First-principles data

Task: estimate the r2SCAN-D4//ωB97X-D3(BJ) result for Cl atom loss from gaseous ReOCl2 to form ReOCl (remark: not checked against measurements).
Answer: bond cleavage energy at 0 K 4.42 eV

Task: estimate the HSE06 hybrid DFT result for N on O's site in amorphous In-Ga-Zn oxide (In:Ga:Zn = 1:4:1) (at an O site originally bonded to Zn at 1.96 Å, Zn at 1.98 Å, Ga at 2.02 Å, In at 2.17 Å, Fermi level at the conduction band minimum, against ½N2 and ½O2) (remark: a learned potential made the glass; not checked against measurements, and a related check on crystals missed; a single hole may be bound too weakly; one site in one model).
Answer: charged-state formation energy (q = 0) 4.91 eV

Task: estimate the HISS result for O-deficient site (V_O) with 2 H added, close to the a-Al2O3/a-InGaZnO4 interface (0.7 Å into the amorphous InGaZnO4 from interface 2) (remark: one site in one model; one charge is only metastable; the glass itself may hold the carrier; the same calculation in HSE06 missed its lab check).
Answer: +2/0 CTL referenced to the VBM of amorphous InGaZnO4 3.99 eV

Task: estimate the r2SCAN+rVV10 result for SrSnO3 perovskite ((001) film at +2% biaxial strain, space group Pnma) (remark: not checked against measurements).
Answer: deformation energy vs. the unstressed lattice 46.0 meV per formula unit and mean in-plane stress (positive for tension) 5.7 GPa